Within DFT (LDA), tetragonal CaCu₂O₂ in I4₁/amd, tetragonal (-0.8% strain applied along the [110] axis) is found to have a cell volume per atom of 12.1 Å³ per atom.
Within SevenNet-0 (machine-learned potential), monoclinic Ir₃NiSi₄ in Pm, monoclinic is found to have a cell volume per atom of 13.9 Å³ per atom.